Simulation summary

Formula; Space group; System; Functional; Remark; Result
Ti2TaB6; P-31m; neutral Ti vacancy, 54-atom cell, from the pure elements; HSE06 hybrid DFT; doubtful: it includes the strain energy of another functional's geometry; formation energy 3.7 eV
NiCO5; P1, no. 1; neutral O self-interstitial, supercell of 35 atoms; DD-r²SCANH; doubtful: a missing or small moment may come from starting with too little spin, or none; "computed widest gap near the Fermi level 2.119 eV; computed gap between filled and empty levels 2.119 eV; net spin moment of the cell 10 μB"